Simulation summary

Calculations on the Ru(0001) surface carrying 5.3 adsorbed hydrogen atoms per nm², with no termination before adsorption (surface area of 0.76 nm² per cell) with r²SCAN+rVV10 (remark: from a provisional projection) yield an average back-bond ICOHP to Ru before surface modification (bonds that stay intact, surface Ru that receives 1 added H) of -1.57 eV and an ICOHP_avg,after of retained Ru–Ru back bonds for surface Ru coordinated by 1 added H of -1.51 eV.